Computed values

r²SCAN+rVV10 run on Sr2ZnAsP (Cmc21) finished: mean atomic volume = 26 Å³/atom
r²SCAN run on Pd8PtSb2 (C2/m) finished: mean atomic volume = 16 Å³/atom